DFT results

formula	symmetry	method	E_mix (ref. GaN and AlN, both F4̄3m) [meV per atom]
CuAu-ordered AlGaN2	P-4m2	DFT (LDA)	1.875
Al₃GaN₄	P4̄3m	RPA@r²SCAN	-0.177